First-principles data

At the DFT (r2SCAN) level, CaRhIrGa2 [P4/nmm] shows an unscreened free-carrier plasma energy ħω_p of 3.91 eV, a lowest principal unscreened plasma frequency of 2.88 eV, a lowest plasmon energy of 13.53 eV, a −ε_1/ε_2 at 633 nm of 0.30, a solar absorptivity of the opaque material of 38 % and a daylight transmittance of a 10 nm film of 22 %.